DFT results

When trigonal As1 Cl1 Se1 [P3m1] is calculated with HSE06+D3(BJ) (remark: doubtful: it includes the strain energy of another functional's geometry), the ΔEf is -0.36 eV/atom.

When SrCuAs [P63/mmc] is calculated with TM, the ΔEf is -0.80 eV/atom.

We ran HSE06 hybrid DFT on cubic Si1 Ti6 Zn1 [Pm-3] and found that its computed bandgap energy is 0.00 eV.

When trigonal Cd1 O6 Ti1 W1 [P312] is calculated with DFT-LDA, the volume per atom is 11.5 A^3/atom.

When orthorhombic C1 Hf1 N1 Ti1 [Pmma] is calculated with DFT (PBEsol), the bulk modulus B0 is 258 GPa.

We ran HSE06 hybrid DFT on monoclinic Au1 Ca1 Ga1 In1 [C2/m] and found that its lowest zone-center optical phonon frequency (negative if imaginary) is 63.71 1/cm.

We ran HSE06+D3(BJ) on FeTaTeSe2 [Pm] (remark: not the ground state) and found that its ΔEf is -0.59 eV/atom.

We ran DFT (PBEsol) on trigonal C4 Mo2 Si1 Ti1 [P3m1] and found that its ΔEf is 0.13 eV/atom.